When LiPd8Sb2 (Immm) is calculated with the Boltzmann equation for a metal (on r2SCAN's electron-phonon coupling, with PBEsol's spin-orbit correction), the electronic mean free path ℓ at T = 300 K from r²SCAN, with any spin–orbit coupling correction included is 15.4 nm, the ρph(300 K) is 11.66 μΩ cm, the line resistivity at 8 nm linewidth and 300 K (square cross-section, r2SCAN with any spin-orbit coupling correction) is 21.8 μΩ cm, the Drude momentum relaxation time of electrons at 300 K in r2SCAN, with any spin-orbit coupling correction included is 22.4 fs, the r2SCAN electrical resistivity anisotropy ratio (max/min, including any SOC correction) is 1.79 and the ρph(300 K) along the best-conducting direction (r2SCAN, SOC-corrected where applicable) is 9.07 μΩ cm.
When KGaTe (Imma) is calculated with HSE06, the E_form is -0.7 eV atom⁻¹.